1. PdGe2 (Fm-3m): r2SCAN number of electrons in occupied 4d states per Pd atom 9.2, mean energy of the filled palladium 4d states measured from the Fermi level -4.17 eV, number of electrons in occupied 4s states per Ge atom 1.5, mean energy of the filled germanium 4s states measured from the Fermi level -8.46 eV, number of electrons in occupied 4p states per Ge atom 2.5, mean energy of the filled germanium 4p states measured from the Fermi level -3.84 eV
2. Sc4MgZnGa2 (R-3m): r2SCAN number of electrons in occupied 3d states per Sc atom 2.0, mean energy of the filled scandium 3d states measured from the Fermi level -1.57 eV, number of electrons in occupied 3d states per Zn atom 9.9, mean energy of the filled zinc 3d states measured from the Fermi level -7.46 eV, number of electrons in occupied 4s states per Ga atom 1.3, mean energy of the filled gallium 4s states measured from the Fermi level -6.66 eV
3. Pd2CuAg5 (Pbam): r2SCAN number of electrons in occupied 4d states per Pd atom 9.6, mean energy of the filled palladium 4d states measured from the Fermi level -2.14 eV, number of electrons in occupied 3d states per Cu atom 9.8, mean energy of the filled copper 3d states measured from the Fermi level -2.09 eV, number of electrons in occupied 4d states per Ag atom 9.9, mean energy of the filled silver 4d states measured from the Fermi level -4.56 eV
4. FeNi2ZnN (P4/mmm): r2SCAN number of electrons in occupied 3d states per Fe atom 6.7, mean energy of the filled iron 3d states measured from the Fermi level -2.78 eV, number of electrons in occupied 3d states per Ni atom 8.8, mean energy of the filled nickel 3d states measured from the Fermi level -1.91 eV, number of electrons in occupied 3d states per Zn atom 10, mean energy of the filled zinc 3d states measured from the Fermi level -7.37 eV